Computed values

crystal  space group  theory  largest atomic magnetic moment [μB]  magnetization [T]  absolute value of the spin polarization at E_F [%]  energy of the lowest non-ferromagnetic order relative to the ferromagnetic state [meV per magnetic atom]
Tl2NiW2Nb4  #139  r²SCAN  0.50  0.00  0.00  -25